{"formula": "gas-phase dissociative ionization e⁻ + GeMe3(OtBu) → GeMe2(OtBu) + CH3⁺ + 2 e⁻", "xc": "PBE0-D3(BJ)//ωB97X-D3(BJ)", "remark": "not checked against measurements", "thermochemical threshold Eth(0 K) [eV]": 13.26}
{"formula": "gas-phase dissociative electron attachment e⁻ + BMe3(NH3) → BMe2(NH3)⁻ (as loosely held pieces) + CH3", "xc": "PBE0-D3(BJ)//ωB97X-D3(BJ)", "remark": "not checked against measurements", "thermochemical threshold Eth(0 K) [eV]": 4.63}
{"formula": "gas-phase dissociative ionization e⁻ + Mo(CO)3(CNMe) → Mo(CO)2(CNMe)⁺ + CO + 2 e⁻", "case": "CNMe: methyl isocyanide", "xc": "ωB97M-V//ωB97X-D3(BJ)", "remark": "not checked against measurements; far from the other functionals; a ground state's spin is unsure", "thermochemical threshold Eth(0 K) [eV]": 8.30}
{"formula": "the gas-phase dissociative ionization e⁻ + AsEt2 → AsEt⁺ + C2H5 + 2 e⁻", "xc": "ωB97M-V//ωB97X-D3(BJ)", "remark": "not checked against measurements", "thermochemical threshold Eth(0 K) [eV]": 10.77}
{"formula": "PF3⁻ formation via Fe atom loss upon electron attachment to gas-phase Fe(PF3)", "xc": "PBE0-D3(BJ)//ωB97X-D3(BJ)", "remark": "not checked against measurements; a ground state's spin is unsure", "thermochemical threshold Eth(0 K) [eV]": 0.48}
{"formula": "gas-phase DEA channel SnF(OH)2 + e⁻ → SnF(OH) + OH⁻", "xc": "CCSD(T)//ωB97X-D3(BJ)", "remark": "not checked against measurements", "thermochemical threshold Eth(0 K) [eV]": -0.12}
{"formula": "gas-phase dissociative electron attachment e⁻ + TiCpBr → TiBr + Cp⁻", "xc": "PBE0-D3(BJ)//ωB97X-D3(BJ)", "remark": "not checked against measurements", "thermochemical threshold Eth(0 K) [eV]": 2.82}
{"formula": "gas-phase dissociative ionization e⁻ + AlMe2(OSiMe3) → AlMe(OSiMe3)⁺ (rearranged) + CH3 + 2 e⁻", "xc": "PBE0-D3(BJ)//ωB97X-D3(BJ)", "remark": "not checked against measurements", "thermochemical threshold Eth(0 K) [eV]": 9.54}
{"formula": "the gas-phase dissociative electron attachment e⁻ + CoCp(NH3) → CoCp⁻ + NH3", "xc": "r²SCAN-D4//ωB97X-D3(BJ)", "remark": "not checked against measurements; a structure keeps a stray imaginary mode", "thermochemical threshold Eth(0 K) [eV]": 0.48}
{"formula": "gas-phase ion-pair formation e⁻ + VO(OiPr)2 → V(OiPr)2⁺ + O⁻ + e⁻", "xc": "PBE0-D3(BJ)//ωB97X-D3(BJ)", "remark": "not checked against measurements", "thermochemical threshold Eth(0 K) [eV]": 11.24}
{"formula": "dissociative attachment of a free electron to TeI3 (gas phase, products TeI2⁻ and I)", "xc": "PBE0-D3(BJ)//ωB97X-D3(BJ)", "remark": "not checked against measurements", "thermochemical threshold Eth(0 K) [eV]": -1.89}
{"formula": "electron-attachment-induced cleavage of vapor-phase SnF(OH)3 into neutral Sn(OH)3 and the atomic fluorine anion", "xc": "CCSD(T)//ωB97X-D3(BJ)", "remark": "not checked against measurements", "thermochemical threshold Eth(0 K) [eV]": 1.59}
{"formula": "the gas-phase dissociative electron attachment e⁻ + Ru(OMe) → Ru⁻ + OCH3", "xc": "ωB97M-V//ωB97X-D3(BJ)", "remark": "not checked against measurements; an atom's spin-orbit lowering may be too small", "thermochemical threshold Eth(0 K) [eV]": 1.94}
{"formula": "gas-phase dissociative electron attachment e⁻ + Mo(NtBu)2Me → Mo(NtBu)Me⁻ + NtBu", "xc": "B2GP-PLYP-D3(BJ)//ωB97X-D3(BJ)", "remark": "not checked against measurements; spin-contaminated", "thermochemical threshold Eth(0 K) [eV]": 4.48}
{"formula": "the gas-phase ion-pair formation e⁻ + InBr3(PMe3) → InBr3⁻ + PMe3⁺ + e⁻", "xc": "B2GP-PLYP-D3(BJ)//ωB97X-D3(BJ)", "remark": "not checked against measurements", "thermochemical threshold Eth(0 K) [eV]": 6.83}
{"formula": "appearance of Sc⁺ from gas-phase ScI under electron impact (co-products: I + 2 e⁻)", "xc": "PBE0-D3(BJ)//ωB97X-D3(BJ)", "remark": "not checked against measurements; includes a large, rough spin-orbit shift; a ground state's spin is unsure", "thermochemical threshold Eth(0 K) [eV]": 9.65}
{"formula": "the gas-phase ion-pair formation e⁻ + SiH2(iPr) → SiH2⁻ + iPr⁺ + e⁻", "xc": "r²SCAN-D4//ωB97X-D3(BJ)", "remark": "not checked against measurements", "thermochemical threshold Eth(0 K) [eV]": 8.58}
{"formula": "gas-phase dissociative ionization e⁻ + AlMeEt → AlMe + C2H5⁺ + 2 e⁻", "xc": "B2GP-PLYP-D3(BJ)//ωB97X-D3(BJ)", "remark": "not checked against measurements", "thermochemical threshold Eth(0 K) [eV]": 9.72}
{"formula": "gas-phase dissociative electron attachment e⁻ + MoCp(allyl)(CO) → Mo(allyl)(CO)⁻ + Cp", "xc": "PBE0-D3(BJ)//ωB97X-D3(BJ)", "remark": "not checked against measurements; a ground state's spin is unsure", "thermochemical threshold Eth(0 K) [eV]": 3.49}
{"formula": "dissociative attachment of a free electron to InHFCl (gas phase, products InHF⁻ and Cl)", "xc": "PBE0-D3(BJ)//ωB97X-D3(BJ)", "remark": "not checked against measurements", "thermochemical threshold Eth(0 K) [eV]": 1.93}
{"formula": "electron-impact ion-pair formation from gas-phase CoCl(NH2) yielding CoCl⁺ and NH2⁻", "xc": "r²SCAN-D4//ωB97X-D3(BJ)", "remark": "not checked against measurements; an electronic state is unsure", "thermochemical threshold Eth(0 K) [eV]": 11.57}
{"formula": "electron-induced loss of a singly charged hydrogen cation from gas-phase BH(NH2)2 leaving neutral B(NH2)2 and 2 free electrons", "xc": "r²SCAN-D4//ωB97X-D3(BJ)", "remark": "not checked against measurements", "thermochemical threshold Eth(0 K) [eV]": 17.93}
{"formula": "gas-phase dissociative ionization e⁻ + SnMe(NMe2) → SnMe + NMe2⁺ + 2 e⁻", "xc": "PBE0-D3(BJ)//ωB97X-D3(BJ)", "remark": "not checked against measurements; a ground state's spin is unsure; the ion is taken intact, though it has a lower isomer", "thermochemical threshold Eth(0 K) [eV]": 11.29}
{"formula": "electron-attachment-induced cleavage of vapor-phase SnFBr2 into neutral SnFBr and the atomic bromine anion", "xc": "CCSD(T)//ωB97X-D3(BJ)", "remark": "not checked against measurements", "thermochemical threshold Eth(0 K) [eV]": -2.05}